First-principles data

With SevenNet-0 (machine-learned potential), we obtain for lithium scandium tetrafluoride (space group R-3m) a volume of 11.5 Å³ per atom. Calculations on Hg6PAs (space group P-6m2) with revPBE yield a density of states within about 0.2 eV of the Fermi level of 0.469 states/eV per atom. Calculations on ThHg2 (space group P63/mmc) (-1.2% biaxial strain in the (10-10) plane) with MACE-MPA-0 (machine-learned potential) yield an energy relative to the unstrained cell of 2.560 meV/atom and a mean in-plane stress, positive in tension of -1.356 GPa. Calculations on SbBiSe2Te (space group R3m) with PET-OMAD-S+D3(BJ) (machine-learned potential) yield a shear modulus (Hill average) of 29.94 GPa, a Young's modulus (Hill average) of 75.83 GPa, an elastic constant C11 of 91.46 GPa, an elastic constant C12 of 31.97 GPa, an elastic constant C13 of 39.99 GPa and an elastic constant C33 of 80.52 GPa. Calculations on HfZr3C4 (space group Pm-3m) with GGA-PBEsol yield a density of 8.237 g/cm³, a mean distance to the nearest neighbour of 2.327 Å, a lattice constant a of 4.654 Å and a mean distance from the Hf site to its 6 nearest neighbours of 2.327 Å. With LDA, we obtain for CdSnO2 (space group P4/nmm) (on the lattice of MgSnO2) a hole mass (harmonic mean over directions) of 0.438 m_e. With SevenNet-l3i5+D3(BJ) (machine-learned potential), we obtain for CeCuSiH (space group P-3m1) a lowest optical phonon at the zone centre (negative if imaginary) of 84.05 cm⁻¹. Calculations on Cu2ZnSnO4 (space group P4mm) (at 4.5 GPa) with PBE+D3(BJ) (remark: doubtful: it relaxed to a cell whose proportions differ from the given one's by over 8%) yield a volume of 12.4 Å³ per atom. With GGA-PBE, we obtain for the Cd-Al compound Cd7Al (space group P4/mmm) a bulk modulus of 59 GPa. With HSE06@PBE, we obtain for La2SSe2 (space group P-6m2) (+1.2% isotropic strain within the (10-10) plane) a calculated band gap of 2.01 eV. With r²SCAN, we obtain for the Co-Pt-Ni compound CoPtNi (space group P3m1) (remark: doubtful: it includes the strain energy of another functional's geometry) a formation energy of -0.01 eV per atom. With LDA, we obtain for WMoS2Te2 (space group P-6m2) a volume of 20.4 Å³ per atom. Calculations on α-aluminium sulphide with GGA-PBE yield a volume of 22.0 Å³ per atom. Calculations on SrCoSO2 (space group P4/mmm) with PET-OMat-S (machine-learned potential) yield a lowest optical phonon at the zone centre (negative if imaginary) of -142.9 cm⁻¹. With GGA-PBEsol, we obtain for CaAl2Si2 (space group P-3m1) (on the lattice of SrAl2Si2) a density of states within about 0.2 eV of the Fermi level of 0.126 states/eV per atom, a Drude plasma energy (in the basal plane) of 1.968 eV, a resistivity times mean free path, ρλ (mean over directions) of 83.17 10⁻¹⁶ Ω m², a resistivity times mean free path, ρλ (in the basal plane) of 64.47 10⁻¹⁶ Ω m² and a resistivity times mean free path, ρλ (along c) of 198.0 10⁻¹⁶ Ω m². With GGA-PBE, we obtain for Sc5AlN6 (space group C2/m) (+1% biaxial strain in the (001) plane) a volume of 11.2 Å³ per atom. With LDA, we obtain for orthorhombic sodium tantalum oxide (space group Pnma) (uniaxial [001] strain of +2%) an energy relative to the unstrained cell of 3.058 meV/atom and a uniaxial stress, positive in tension of 4.348 GPa. Calculations on boron phosphide (space group P63/mmc) (pressure: 3 GPa) with rev-vdW-DF2 yield a lattice constant a of 3.193 Å, a lattice constant c of 6.646 Å, a density of 2.365 g/cm³ and a mean distance to the nearest neighbour of 1.844 Å. Experimentally, BP (cubic, F-43m) at ambient pressure has a density of 2.97 g/cm³ (theoretical density). With GGA-PBEsol, we obtain for gamma-CuTi-type TiAg (remark: doubtful) a mean Fermi velocity of 2.501 10⁵ m/s. With EAM (force field), we obtain for the Co-Pt-Pd compound Co3Pt2Pd (space group P4/mmm) a lowest optical phonon at the zone centre (negative if imaginary) of 67.61 cm⁻¹. With LDA, we obtain for the Nb-V-W compound NbV2W3 (space group Cmmm) a volume of 14.8 Å³ per atom. Calculations on CuTlO2 (space group P4/mmm) (at 12 GPa) with GGA-PBE yield a density of states within about 0.2 eV of the Fermi level of 0.321 states/eV per atom and a mean Fermi velocity of 5.498 10⁵ m/s. With rev-vdW-DF2, we obtain for ZrTi2N3 (zirconium titanium nitride) (space group P-3m1) (uniaxial [0001] strain of -1.5%) a density of states within about 0.2 eV of the Fermi level of 0.362 states/eV per atom, an energy relative to the unstrained cell of 2.490 meV/atom and a uniaxial stress, positive in tension of -5.226 GPa. With SevenNet-l3i5 (machine-learned potential), we obtain for Ga4PAsSb2 (space group R3m) a volume of 25.5 Å³ per atom. With GGA-PBE, we obtain for Ge2ZrNbO6 (space group Pmm2) a density of states within about 0.2 eV of the Fermi level of 0.216 states/eV per atom. With GGA-PBE, we obtain for ordered In0.25Al0.75As (space group R3m) (-1.6% isotropic strain within the (0001) plane) a hole mass (harmonic mean over directions) of 0.196 m_e, an energy relative to the unstrained cell of 5.677 meV/atom and a mean in-plane stress, positive in tension of -2.315 GPa. Calculations on ordered Sn0.5Ge0.5 (space group Pmma) (uniaxial [100] strain of +0.8%) with GGA-PBEsol yield a longest distance from Sn to its first shell of neighbours of 2.782 Å and a mean transverse strain of -0.205 %. Calculations on CuCd2ZnO4 (copper cadmium zinc oxide) (space group Pm) with GGA-PBE yield a density of 6.078 g/cm³, a mean distance to the nearest neighbour of 2.040 Å, a lattice constant a of 5.406 Å, a lattice constant b of 3.461 Å, a lattice constant c of 6.100 Å and a β of the conventional cell of 91.34 °. Calculations on TaNb3N4 (space group Pmm2) with MACE-MPA-0 (machine-learned potential) yield an energy relative to the Fmm2 order of 0.245 meV/atom. Calculations on BeCd4Zn3Te8 (beryllium cadmium zinc telluride) (space group Pm) (biaxially strained by +2% in the (100) plane, cell otherwise fixed) with LDA yield a hole mass (harmonic mean over directions) of 0.211 m_e and a mean in-plane stress, positive in tension of 2.124 GPa. Calculations on MgCdHfGeO6 (space group R3) with TASK yield a mean electron effective mass of 0.40 electron masses. Calculations on PZT 50/50 (space group Amm2) with SevenNet-l3i5 (machine-learned potential) (remark: without LO-TO splitting) yield a highest zone-center phonon frequency of 776 cm⁻¹.